DFT results

Compound & Symmetry & Case & Method & Remark & Result \\
\hline
RbNaRuO$_4$ & Pnna & - & DFT (r2SCAN) & - & first-step weight loss due to O$_2$ release 2.0 % \\
BaLaCu$_2$O$_4$ & Cmmm & - & hybrid DFT (HSE06) & - & largest local moment 0.67 Bohr magnetons; spontaneous magnetization 0.00 T; energy of the lowest non-ferromagnetic order relative to the ferromagnetic state -178 meV per magnetic atom \\
Pr$_2$CoO$_4$ & Cmce & u: 6.0, double counting: following, kelvin: 600 & PBEsol+DMFT at 600 K with U = 6 eV & 4f levels left out & share of the density of states projected onto magnetic ions at the poorer gap edge in dynamical mean-field theory (0 if there is no gap or a wide band sets it) 56 % \\
ThB$_4$C$_2$ & I4/mmm & ISPIN = 1 & DFT (r2SCAN) & - & crystal density 8.15 g/cm3; E$_{coh}$ 6.76 eV per atom; density of states at the Fermi energy 0.107 per eV per atom \\
SiBI$_7$ & R3 & - & DFT (r2SCAN) & - & shear modulus 2 GPa; elastic modulus (E) 5 GPa \\
NiTh$_4$N$_4$ & P4/nmm & - & DFT (r2SCAN) & - & average volume per atom 16.6 A^3/atom \\
ZnGeF$_4$ & Pnma & - & DFT (r2SCAN) & - & average volume per atom 16.1 A^3/atom \\
ThCo$_2$ & I4$_1$/amd & - & DFT (r2SCAN) & the magnetic order is undecided & magnetic moment per atom 0.00 μB per atom \\
Cd$_2$TaN$_3$ & Cmc2$_1$ & - & B3LYP & - & magnetic moment per atom 0.00 μB per atom \\
GeVO4 & Cmmm & - & r²SCAN+U & - & average volume per atom 9.6 A^3/atom \\
Zr2Os3Zn & P63/mmc & (10-12) surface & DFT (r2SCAN) & - & electron work function 3.88 eV \\
In$_3$NbS$_6$ & I$\bar{4}$m2 & - & r²SCAN+rVV10 & - & average volume per atom 23.1 A^3/atom \\
Zr4V3CrAs4 & Pm & (102) surface & DFT (r2SCAN) & - & surface energy γ 1.92 J m-2 \\
Al2RuVO6 & P63/mmc & - & r²SCAN+U & - & magnetic moment per atom 0.00 μB per atom \\
K$_{16}$LiV$_8$Mn$_7$H$_{48}$ & P$\bar{3}$m1 & - & r²SCAN+rVV10 & - & crystal density 2.40 g/cm3; energy above the convex hull of competing phases 12 meV atom⁻¹; E$_{coh}$ 2.67 eV per atom; density of states at the Fermi energy 0.02 per eV per atom \\
Cu2AsF & P1 & - & r²SCAN+rVV10 & - & ΔH$_f$ -0.72 eV per atom \\